DFT results

DFT (r2SCAN) run on bixbyite In2O3 [Ia-3], Si on In's site, on the 8a site with 6 O neighbours at a mean 2.18 Å finished: Q_Bader(Si), q = +1 = 3.27 e
r2SCAN+rVV10 run on H-terminated GaN(0001), neutral Si atom on Ga's site, 0.75 ML H coverage, 1.05 nm² surface cell (remark: the polar slab has an unscreened field; the reference has a trapped carrier, so it depends on that one's depth) finished: Bader charge of the Si atom (in the top atomic layer (a covered site)) = 3.06 e, Bader charge of the Si atom (in the top atomic layer (a threefold site)) = 2.36 e, Bader charge of the Si atom (in the third atomic layer) = 3.14 e, Bader charge of the Si atom (in the fifth atomic layer) = 3.14 e
DFT (r2SCAN) run on zinc-blende AlP [F-43m, no. 216], silicon atom occupying a phosphorus lattice site finished: Q_Bader(Si), q = -1 = -2.47 e
DFT (r2SCAN) run on B-Ta2O5, interstitial silicon atom finished: Q_Bader(Si), q = +4 = 3.33 e
r2SCAN+rVV10 run on 3R-MoS2 [R3m, no. 160], silicon atom occupying a molybdenum lattice site finished: Q_Bader(Si), q = 0 = 2.38 e, Q_Bader(Si), q = -1 = 2.27 e, Q_Bader(Si), q = -2 = 2.29 e
DFT (r2SCAN) run on wurtzite InN [P63mc, no. 186], silicon atom occupying a nitrogen lattice site finished: Q_Bader(Si), q = +4 = 2.42 e
r2SCAN+rVV10 run on 2H-WS2 [P63/mmc], Si on W's site finished: Q_Bader(Si), q = -1 = 2.29 e, Q_Bader(Si), q = -2 = 2.35 e
r2SCAN+rVV10 run on wurtzite CdSe, silicon atom occupying a cadmium lattice site finished: Q_Bader(Si), q = +2 = 2.14 e
r2SCAN+rVV10 run on trigonal Te [P3121, no. 152], interstitial silicon atom (remark: this charge state isn't settled) finished: Q_Bader(Si), q = +4 = 0.75 e
DFT (r2SCAN) run on ZrO2 [P42/nmc], Si on Zr's site (remark: this charge state isn't settled) finished: Q_Bader(Si), q = +4 = 3.32 e, Q_Bader(Si), q = +3 = 3.33 e, Q_Bader(Si), q = 0 = 3.30 e
DFT (r2SCAN) run on diamond-cubic Ge, interstitial silicon atom finished: Q_Bader(Si), q = +2 = 0.33 e, Q_Bader(Si), q = 0 = 0.10 e
r2SCAN+rVV10 run on zinc-blende InSb, silicon atom occupying an indium lattice site finished: Q_Bader(Si), q = +1 = 0.21 e
r2SCAN+rVV10 run on ordered In0.75Al0.25As [P-43m, no. 215], silicon atom occupying an arsenic lattice site, ordered alloy finished: Q_Bader(Si), q = 0 = -0.82 e, Q_Bader(Si), q = -1 = -0.89 e
DFT (r2SCAN) run on Cu2O [Pn-3m, no. 224], interstitial silicon atom finished: Q_Bader(Si), q = +2 = 1.06 e, Q_Bader(Si), q = +1 = 0.97 e, Q_Bader(Si), q = 0 = 0.98 e, Q_Bader(Si), q = -1 = 1.02 e
DFT (r2SCAN) run on ferroelectric LiNbO3 [R3c], interstitial Si finished: Q_Bader(Si), q = +2 = 2.49 e